GGA-PBEsol predicts that NiHfN₂ (space group I4₁/amd) (remark: not the ground state; doubtful) has an elastic stiffness constant C33 of 428.5 GPa, an elastic stiffness constant C44 of 72.18 GPa, a Poisson's ratio from the Hill-averaged bulk and shear moduli of 0.350, a longitudinal sound velocity vl (polycrystalline) of 5.932 km s⁻¹, a shear sound speed (polycrystalline) of 2.850 km s⁻¹ and a Debye temperature ΘD from the average sound velocity of 440.9 K.
GGA-PBEsol predicts that K3WO3F3 (space group R3) has an elastic stiffness constant C33 of 37.49 GPa, an elastic stiffness constant C44 of 19.49 GPa, a Poisson's ratio from the Hill-averaged bulk and shear moduli of 0.300, a longitudinal sound velocity vl (polycrystalline) of 3.772 km s⁻¹, a shear sound speed (polycrystalline) of 2.018 km s⁻¹ and a Debye temperature ΘD from the average sound velocity of 260.5 K.
HSEsol predicts that TiTa₂Si₂C₅ (space group P3m1) has an elastic stiffness constant C33 of 418.5 GPa, an elastic stiffness constant C44 of 61.35 GPa, a Poisson's ratio from the Hill-averaged bulk and shear moduli of 0.310, a longitudinal sound velocity vl (polycrystalline) of 6.940 km s⁻¹, a shear sound speed (polycrystalline) of 3.642 km s⁻¹ and a Debye temperature ΘD from the average sound velocity of 528.2 K.
GGA-PBEsol gives Y3LiCu2 (space group P4/mmm) an elastic stiffness constant C33 of 59.31 GPa, an elastic stiffness constant C44 of 33.05 GPa, a direction-averaged Drude plasma frequency of 3.989 eV, a basal-plane Drude plasma energy ħω_p of 4.292 eV, a c-axis Drude plasma frequency of 3.300 eV and an orientationally averaged ρλ figure of merit of 13.87 10⁻¹⁶ Ω m².